{"formula": "ordered Sc₀.₁₂₅Al₀.₈₇₅N", "sg": "Cm", "case": "Re_Al center, ordered compound, not a random alloy, Wyckoff site 2a, 4 × N at d_avg = 1.91 Å", "xc": "r²SCAN", "remark": "this charge state isn't settled", "distance from the Re atom to its nearest neighbour, N (charge +1) [Å]": 1.96, "displacement of the Re atom from the lattice site (charge +1) [Å]": 0.36, "distance from the Re atom to its nearest neighbour, N (charge 0) [Å]": 1.98, "displacement of the Re atom from the lattice site (charge 0) [Å]": 0.40, "distance from the Re atom to its nearest neighbour, N (charge -1) [Å]": 1.96, "displacement of the Re atom from the lattice site (charge -1) [Å]": 0.44}